1. Er3Pt [Pnma]: r2SCAN stiffness matrix element C11 102 GPa, stiffness matrix element C12 43.7 GPa, stiffness matrix element C13 51.7 GPa, stiffness matrix element C22 76.1 GPa, stiffness matrix element C23 48.0 GPa, stiffness matrix element C33 101 GPa